DFT results

According to HSE06-D3(BJ) on r2SCAN+rVV10 geometries, a bilayer of H-WSTe (S-W-Te from the bottom) on MoSe2 in AbA AbA stacking (sites labeled bottom to top, uppercase for anions and lowercase for cations, strained to the same lattice parameter) (remark: not checked against measurements) has a Δφ (electrostatic potential in vacuum, above minus below) of 1492.3 mV.